Simulation summary

Compound & Symmetry & Case & Method & Result \\
\hline
CsLiSnBr6 & No. 149 & - & PBEsol & mean high-frequency relative permittivity 3.199; long-wavelength refractive index n∞ averaged over polarisation directions 1.788 \\
Ba3SrN4Br2 & No. 1 & - & HSE06 & heat of formation -1.1 eV atom⁻¹ \\
Au2CuSn & No. 160 & (10-10) biaxial strain, ε = -1% & SevenNet-0 (machine-learned potential) & min. optical phonon freq. at Γ (imag. as negative) 56.57 cm⁻¹ \\
Ag2Ga2TeS3 & No. 5 & - & r²SCAN & heat of formation -0.6 eV atom⁻¹ \\